Calculated properties

crystal; symmetry; system; theory; remark; result
ordered InAs0.2Sb0.8; Imm2; with the lattice vectors of Ga5AsSb4; PBE; -; "mean distance to the nearest neighbour 2.616 Å; mean distance from the In site to its 4 nearest neighbours 2.657 Å"
Mg2ZnO3 (magnesium zinc oxide); P-3m1; (0001)-plane biaxial strain: +1.5%, cell clamped out of plane; PBEsol; -; "mean distance to the nearest neighbour 2.128 Å; shortest distance from Mg to its first shell of neighbours 2.119 Å; longest distance from Mg to its first shell of neighbours 2.136 Å"
SnWO5; Pm; +3% shear strain between [001] and [010]; PBEsol; doubtful: the cells may differ in a second way, such as a distortion that only some of them made, so their differences needn't come from the stated change; mean distance to the nearest neighbour 1.886 Å
indium monoselenide; Fm-3m; with the lattice vectors of InTe; PBE; -; "mean distance to the nearest neighbour 3.143 Å; mean distance from the Se site to its 6 nearest neighbours 3.143 Å"
Ti2NbMoC4; R3m; +6.75% shear strain between [0001] and [1-100]; PBE; -; "mean distance to the nearest neighbour 2.148 Å; shortest distance from Nb to its first shell of neighbours 2.179 Å; longest distance from Nb to its first shell of neighbours 2.273 Å"
LaScAl2O6 (lanthanum scandium aluminum oxide); P4/mmm; with the lattice vectors of LaYAl2O6; PBE; -; "mean distance to the nearest neighbour 2.033 Å; mean distance from the Sc site to its 12 nearest neighbours 2.637 Å"
Hf4CN; I-4m2; (001)-plane biaxial strain: -2.25%, cell clamped out of plane; PBEsol; -; "mean distance to the nearest neighbour 2.190 Å; shortest distance from C to its first shell of neighbours 2.191 Å; longest distance from C to its first shell of neighbours 2.225 Å"
MnTi2O4 (manganese titanium oxide); Fd-3m; uniaxially strained by +1.5% along [110], zero transverse strain; PBEsol; -; "mean distance to the nearest neighbour 2.004 Å; shortest distance from Mn to its first shell of neighbours 1.988 Å; longest distance from Mn to its first shell of neighbours 1.989 Å"
K2TiF6; P-3m1; +4.5% shear strain between [11-20] and [1-100]; PBEsol; -; "mean distance to the nearest neighbour 2.073 Å; shortest distance from Ti to its first shell of neighbours 1.868 Å; longest distance from Ti to its first shell of neighbours 1.877 Å"
ordered Cs0.5Rb0.5AlBr0.5Cl2.5; Imm2; with the lattice vectors of CsRbTl2BrCl5; PBEsol; -; "mean distance to the nearest neighbour 2.545 Å; mean distance from the Al site to its 6 nearest neighbours 2.813 Å"
NbTaScLaO8; P2; with the lattice vectors of LaLuTaNbO8; r2SCAN; -; "mean distance to the nearest neighbour 1.986 Å; mean distance from the Sc site to its 8 nearest neighbours 2.395 Å"
ZrTi2PtSi4; Pm; -1.5% biaxial strain in the (001) plane, other dimensions held; PBEsol; -; "mean distance to the nearest neighbour 2.450 Å; shortest distance from Pt to its first shell of neighbours 2.442 Å; longest distance from Pt to its first shell of neighbours 2.800 Å"
InB3N2As2; P3m1; with the lattice vectors of GaB3N2As2; r2SCAN+rVV10; -; "mean distance to the nearest neighbour 1.949 Å; mean distance from the In site to its 3 nearest neighbours 2.053 Å"
ReNiP (rhenium nickel phosphide); Pnma; with the lattice vectors of MnNiP; PBE; -; "mean distance to the nearest neighbour 2.266 Å; mean distance from the Re site to its 13 nearest neighbours 2.647 Å"
YMn3V3Ge6 (yttrium manganese vanadium germanide); P6mm; with the lattice vectors of YMn3Nb3Ge6; PBEsol; -; "mean distance to the nearest neighbour 2.602 Å; mean distance from the V site to its 10 nearest neighbours 2.693 Å"
intermetallic Li3Cd; Fm-3m; with the lattice vectors of Li3Pt; PBEsol; doubtful; "mean distance to the nearest neighbour 2.619 Å; mean distance from the Cd site to its 8 nearest neighbours 2.619 Å"
Li2MgPb; P63/mmc; +2.4% biaxial strain in the (10-10) plane, other dimensions held; PBEsol; -; "mean distance to the nearest neighbour 2.877 Å; shortest distance from Pb to its first shell of neighbours 2.827 Å; longest distance from Pb to its first shell of neighbours 3.241 Å"
intermetallic Fe2PtNi; P2/m; (001)-plane biaxial strain: +1.5%, cell clamped out of plane; PBE; -; "mean distance to the nearest neighbour 2.638 Å; shortest distance from Fe to its first shell of neighbours 2.638 Å; longest distance from Fe to its first shell of neighbours 2.703 Å"
CoPt2NiAl4; I4mm; +2% biaxial strain in the (001) plane, other dimensions held; PBEsol; -; "mean distance to the nearest neighbour 2.533 Å; shortest distance from Al to its first shell of neighbours 2.499 Å; longest distance from Al to its first shell of neighbours 3.247 Å"
ScYAl2O6 (scandium yttrium aluminum oxide); P-3m1; (11-20)-plane biaxial strain: +1.6%, cell clamped out of plane; PBEsol; -; "mean distance to the nearest neighbour 1.944 Å; shortest distance from O to its first shell of neighbours 1.859 Å; longest distance from O to its first shell of neighbours 1.947 Å"
ordered In0.25Ga0.75S; P3m1; with the lattice vectors of InGa3Se4; PBE+D3(BJ); -; "mean distance to the nearest neighbour 2.452 Å; mean distance from the S site to its 3 nearest neighbours 2.452 Å"
AuBiO2 (gold bismuth oxide); P4mm; with the lattice vectors of AgBiO2; PBE+D3(BJ); -; mean distance to the nearest neighbour 2.315 Å
La2CoAlO6 (lanthanum cobalt aluminum oxide); P4/mmm; (100)-plane biaxial strain: +2%, cell clamped out of plane; PBE; -; "mean distance to the nearest neighbour 2.082 Å; shortest distance from Al to its first shell of neighbours 1.918 Å; longest distance from Al to its first shell of neighbours 1.950 Å"
GaAl2P3; P3m1; -1.5% biaxial strain in the (11-20) plane, other dimensions held; PBEsol; -; "mean distance to the nearest neighbour 2.335 Å; shortest distance from P to its first shell of neighbours 2.332 Å; longest distance from P to its first shell of neighbours 2.345 Å"